DFT results

Within r2SCAN+rVV10, B₄N₂PSb [No. 8] (-3% (100) biaxial strain, out-of-plane dimension fixed) is found to have a DOS within ~0.2 eV of EF of 0.100 states/eV per atom and a mean in-plane stress (negative in compression) of -15.14 GPa.
TiPtAl₂ [No. 123] was studied in M06-SX, where its DOS within ~0.2 eV of EF equals 0.236 states/eV per atom and its Fermi velocity averaged over the Fermi surface equals 6.773 10⁵ m/s.
CuAu-I-type MnPd was studied in LDA (remark: not the ground state; doubtful), where its DOS within ~0.2 eV of EF equals 0.575 states/eV per atom.
BaZn2Si [P63/mmc] was studied in BEEF-vdW, where its DOS within ~0.2 eV of EF equals 0.456 states/eV per atom and its ΔE relative to R3m equals 13.95 meV atom⁻¹.
La2V2C3 [C2/m] (on the lattice of La2Cr2C3) was studied in GAM, where its DOS within ~0.2 eV of EF equals 0.566 states/eV per atom.
WRu₃CoSi₅ [No. 99] (+2.4% (001) biaxial strain, out-of-plane dimension fixed) was studied in r2SCAN+rVV10, where its DOS within ~0.2 eV of EF equals 0.461 states/eV per atom, its elastic strain energy equals 24.49 meV atom⁻¹ and its mean in-plane stress (negative in compression) equals 12.85 GPa.
Within GGA-PBEsol, BaLaMn₂S₅ [No. 123] (at a pressure of 8 GPa) is found to have a DOS within ~0.2 eV of EF of 0.367 states/eV per atom, a spin polarization near EF of -14.59 %, a maximum atom-resolved spin moment of 2.874 μB, a magnetocrystalline anisotropy per atom (positive favours an easy axis over an easy plane) of -0.018 meV atom⁻¹, a uniaxial magnetocrystalline anisotropy constant Ku (positive for easy axis) of -0.157 MJ/m³ and an orbital magnetic moment of the most magnetic element of 0.011 μB.
AlB2-type PuB2 [P6/mmm] (+2% uniaxial strain along [0001]) was studied in r²SCAN (remark: not the ground state), where its DOS within ~0.2 eV of EF equals 1.013 states/eV per atom, its Fermi velocity averaged over the Fermi surface equals 2.384 10⁵ m/s, its spin polarization near EF equals 53.42 %, its maximum atom-resolved spin moment equals 4.191 μB, its elastic strain energy equals 4.027 meV atom⁻¹ and its σ_uniaxial (tensile > 0) equals 5.451 GPa.
Mn2Pd3Al [P4mm] was studied in mBEEF, where its DOS within ~0.2 eV of EF equals 0.484 states/eV per atom, its spin polarization near EF equals -42.54 % and its maximum atom-resolved spin moment equals 4.103 μB.
Within BLYP, YSc₂InAs [No. 123] is found to have a DOS within ~0.2 eV of EF of 0.562 states/eV per atom.
Within r²SCAN, GeBi₂Se₂Te₂ [No. 166] (at a pressure of 6 GPa) (remark: doubtful) is found to have a DOS within ~0.2 eV of EF of 0.389 states/eV per atom.
Within r²SCAN, Nb₂Ti₄Cu₃ [No. 164] is found to have a DOS within ~0.2 eV of EF of 0.839 states/eV per atom.
NbMoWSSe₅ [No. 8] (+3.6% equibiaxial strain in (001)) was studied in HSE06+D3(BJ), where its DOS within ~0.2 eV of EF equals 0.174 states/eV per atom.
Sr₃Zn₄Si₂ [No. 12] was studied in SCAN, where its DOS within ~0.2 eV of EF equals 0.446 states/eV per atom.
LaVMnP₂ [No. 119] (fixed SrVMnP₂ cell) was studied in GGA-PBEsol (remark: doubtful), where its DOS within ~0.2 eV of EF equals 0.776 states/eV per atom, its spin polarization near EF equals 25.52 %, its maximum atom-resolved spin moment equals 2.001 μB, its magnetocrystalline anisotropy per atom (positive favours an easy axis over an easy plane) equals 0.047 meV atom⁻¹, its uniaxial magnetocrystalline anisotropy constant Ku (positive for easy axis) equals 0.432 MJ/m³ and its orbital magnetic moment of the most magnetic element equals 0.024 μB.
Within r²SCAN, Sr4GaSi3 [Pmm2] (-1% uniaxial strain along [001]) is found to have a DOS within ~0.2 eV of EF of 0.263 states/eV per atom, an elastic strain energy of 0.660 meV atom⁻¹ and a σ_uniaxial (tensile > 0) of -0.699 GPa.
Within LDA, FeCo₅Li₂ [No. 139] (fixed FeCo₅Zn₂ cell) is found to have a DOS within ~0.2 eV of EF of 1.154 states/eV per atom, a spin polarization near EF of -54.91 % and a maximum atom-resolved spin moment of 2.325 μB.
Within r²SCAN, WNi₄ [No. 87] (+2.4% [110] uniaxial strain, lateral dimensions fixed) is found to have a DOS within ~0.2 eV of EF of 0.881 states/eV per atom, an elastic strain energy of 7.281 meV atom⁻¹ and a σ_uniaxial (tensile > 0) of 8.677 GPa.
Within LDA, PtAgIr₆ [No. 123] is found to have a DOS within ~0.2 eV of EF of 1.524 states/eV per atom.
Within optB88-vdW, PdNi2Ge4 [R-3m] is found to have a DOS within ~0.2 eV of EF of 0.355 states/eV per atom.
RuFeZn₄ [No. 47] was studied in optB88-vdW, where its DOS within ~0.2 eV of EF equals 0.570 states/eV per atom, its spin polarization near EF equals -32.37 % and its maximum atom-resolved spin moment equals 2.101 μB.
Within GGA-PBEsol, ZrNiGe₄ [No. 123] (+2% equibiaxial strain in (001)) is found to have a DOS within ~0.2 eV of EF of 0.441 states/eV per atom, an elastic strain energy of 5.078 meV atom⁻¹ and a mean in-plane stress (negative in compression) of 2.196 GPa.
Within r²SCAN, Sc2CoSiGe [C2/m] is found to have a DOS within ~0.2 eV of EF of 0.578 states/eV per atom.
Ni₄AuSn₅ [No. 123] was studied in BEEF-vdW (remark: doubtful), where its DOS within ~0.2 eV of EF equals 0.569 states/eV per atom.